Computed values

MoPtSe3Te (Cm) by r2SCAN+D3(BJ) => ⟨dNN⟩ (Mo site, 8-fold coordination) 2.712 angstrom